NbTiSb (No. 129) was studied in LDA, where its E_form equals -0.30 eV per atom.
Ba2ZnIn (P4/mmm) was studied in PET-OMat-S (machine-learned potential), where its mean atomic volume equals 37.5 Å3/atom.
TiV2Au (No. 216) (on the lattice of TiV2Ir) was studied in PBEsol, where its electron-phonon coupling constant λ equals 0.475 and its electronic mean free path at T = 300 K equals 2.504 nm.
Within PBEsol, ordered AlP0.6Sb0.4 (No. 160) is found to have an E_form of -0.32 eV per atom.
ordered In0.5Al0.25Ga0.25Te (No. 1) was studied in PET-OMat-S (machine-learned potential), where its compression modulus equals 11 GPa.
Within SCAN+rVV10, AgSnSb (No. 156) (remark: doubtful: it includes the strain energy of another functional's geometry) is found to have an E_form of 0.12 eV per atom.
Within r2SCAN, ordered Al0.5Ga0.5N (No. 129) (4 + 4 superlattice) is found to have a theoretical density of 5.859 g/cm^3, a ⟨d_NN⟩ of 2.025 angstrom, a lattice parameter along the a axis of 2.921 angstrom, a c-axis length of 16.57 angstrom, a mean nearest-neighbour (NN) distance of aluminum for a coordination number of 6 of 2.045 angstrom and a mean nearest-neighbour (NN) distance of gallium for a coordination number of 6 of 2.090 angstrom.
HfSnS2 (No. 166) was studied in HSE06, where its DOS within ~0.2 eV of E_F equals 0.385 states/eV per atom and its average v_F equals 7.897 10⁵ m/s.
Within HSE06, HfPtCu2 (No. 123) is found to have a DOS within ~0.2 eV of E_F of 0.738 states/eV per atom, an average v_F of 3.951 10⁵ m/s, a Voigt–Reuss–Hill shear modulus of 28.38 GPa, a Hill-averaged Young's modulus of 80.11 GPa, an elastic stiffness coefficient c11 of 206.0 GPa and an elastic stiffness coefficient c12 of 173.2 GPa.
ordered Mg0.25Hg0.75S0.5Te0.5 (No. 160) was studied in r2SCAN (remark: without LO-TO splitting), where its ω_max(Γ) equals 276 1/cm.
AuBiS2 (No. 166) (+0.75% biaxial strain in the (0001) plane) was studied in r2SCAN, where its E_strained − E_unstrained equals 0.498 meV atom⁻¹ and its average in-plane normal stress (+ tensile, − compressive) equals 0.371 GPa.
Within TASK, ordered ZnGa1.5In0.5O4 (No. 166) is found to have a calculated band gap of 3.75 eV.
LiScTe2 (No. 166) was studied in r2SCAN-L, where its hole conductivity effective mass (directional harmonic mean) equals 0.332 mₑ.
ordered Ge0.5Si0.5O2 (No. 65) was studied in r2SCAN, where its min. optical phonon freq. at Γ (imag. as negative) equals 195.8 1/cm, its direction-averaged lattice contribution to the thermal conductivity at 300 K equals 52.30 W/(m K) and its orientation-averaged phonon thermal conductivity at 300 K for isotopically pure material equals 54.74 W/(m K).
TiAlC2 (P-6m2) was studied in r2SCAN, where its E_form equals -0.15 eV per atom.
Within optPBE-vdW, Sr4SbBiO (I4mm) is found to have an electron band mass of 0.23 mₑ.
RbAuS (No. 63) was studied in optB88-vdW, where its calculated band gap equals 1.96 eV.
Within PET-OMat-S (machine-learned potential), La2NiSn (R3m) (remark: without LO-TO splitting) is found to have an ω_max(Γ) of 182 1/cm.
LiCu3TiS4 (No. 215) was studied in PET-MAD-S 1.6 (machine-learned potential), where its min. optical phonon freq. at Γ (imag. as negative) equals 80.10 1/cm.
PbTaF6 (No. 148) was studied in PBEsol (remark: without LO-TO splitting), where its ω_max(Γ) equals 590 1/cm.
Within HISS, LaAuN (No. 129) (remark: without LO-TO splitting) is found to have an ω_max(Γ) of 463 1/cm.
Bi2Ir (No. 225) was studied in OFR2, where its DOS within ~0.2 eV of E_F equals 0.537 states/eV per atom and its average v_F equals 7.486 10⁵ m/s.
WSn2S5Te (P3m1) was studied in rVV10, where its calculated band gap equals 0.00 eV.
Within r2SCAN, Ti4N3 (No. 65) (-2.25% uniaxial strain along [010]) is found to have a lattice parameter along the a axis of 6.025 angstrom, a lattice constant b of 8.216 angstrom, a c-axis length of 3.010 angstrom, a theoretical density of 5.203 g/cm^3, a ⟨d_NN⟩ of 2.051 angstrom and a min. Ti–1NN distance of 2.044 angstrom.